Computed values

Crystal  Space group  System  Theory  Remark  Change in the work function from the clean surface's, the lower of its 2 distinct values [eV]  ΔΦ vs. clean surface, maximum of 2 distinct values [eV]
ruthenium aluminide  Pm3̄m, No. 221  adsorbed atomic H on the (110) surface, unreconstructed vicinal (5 4 1̄) surface, steps along [11̄1], 10.9 Å terraces, one H per 10.3 Å of step, H at the step bonded to 1 step-foot Ru and 1 terrace Ru  GGA-PBEsol  converged only to about 0.04 eV  -0.02  -0.01